{"compound": "MgAg2Au6", "space_group": "C2/m", "method": "r2SCAN meta-GGA", "real relative permittivity (n² − k²) at 633 nm": -16, "Im(ε) at 633 nm": 5.4}
{"compound": "Dy2Ir3Ge5", "space_group": "Ibam", "method": "r2SCAN meta-GGA", "real relative permittivity (n² − k²) at 633 nm": 5.3, "Im(ε) at 633 nm": 13}
{"compound": "AlNi2Mg", "space_group": "Fm-3m", "method": "r2SCAN meta-GGA", "real relative permittivity (n² − k²) at 633 nm": -3.4, "Im(ε) at 633 nm": 10}
{"compound": "Ga4PdLa5", "space_group": "P4/mmm", "method": "r2SCAN meta-GGA", "real relative permittivity (n² − k²) at 633 nm": -6.1, "Im(ε) at 633 nm": 21}
{"compound": "HfNi2P2", "space_group": "P-3m1", "method": "r2SCAN meta-GGA", "real relative permittivity (n² − k²) at 633 nm": 3.3, "Im(ε) at 633 nm": 13}
{"compound": "Al2Pd4LaCa", "space_group": "P-6m2", "method": "r2SCAN meta-GGA", "real relative permittivity (n² − k²) at 633 nm": -6.0, "Im(ε) at 633 nm": 8.0}
{"compound": "BaGaAl", "space_group": "Cm", "method": "r2SCAN meta-GGA", "real relative permittivity (n² − k²) at 633 nm": 5.3, "Im(ε) at 633 nm": 16}
{"compound": "AgPtSc", "space_group": "Cmcm", "method": "r2SCAN meta-GGA", "real relative permittivity (n² − k²) at 633 nm": -2.0, "Im(ε) at 633 nm": 17}
{"compound": "In4AgNi", "space_group": "P4/mmm", "method": "r2SCAN meta-GGA", "real relative permittivity (n² − k²) at 633 nm": -0.76, "Im(ε) at 633 nm": 29}
{"compound": "In3Te", "space_group": "I4/mmm", "method": "r2SCAN+rVV10", "real relative permittivity (n² − k²) at 633 nm": -13, "Im(ε) at 633 nm": 35}
{"compound": "InPd6Y12", "space_group": "Im-3", "method": "r2SCAN meta-GGA", "real relative permittivity (n² − k²) at 633 nm": -3.3, "Im(ε) at 633 nm": 19}
{"compound": "CuZr2Sc", "space_group": "I4/mmm", "method": "r2SCAN meta-GGA", "real relative permittivity (n² − k²) at 633 nm": -6.0, "Im(ε) at 633 nm": 17}
{"compound": "CrNbSi4", "space_group": "C2/m", "method": "r2SCAN meta-GGA", "real relative permittivity (n² − k²) at 633 nm": 21, "Im(ε) at 633 nm": 16}
{"compound": "RuZr6Ge2", "space_group": "P-62m", "method": "r2SCAN meta-GGA", "real relative permittivity (n² − k²) at 633 nm": -1.2, "Im(ε) at 633 nm": 18}
{"compound": "ZrPtH", "space_group": "P4/nmm", "method": "r2SCAN meta-GGA", "real relative permittivity (n² − k²) at 633 nm": 10, "Im(ε) at 633 nm": 15}
{"compound": "RhTbSb", "space_group": "Pnma", "method": "r2SCAN meta-GGA", "real relative permittivity (n² − k²) at 633 nm": 5.5, "Im(ε) at 633 nm": 12}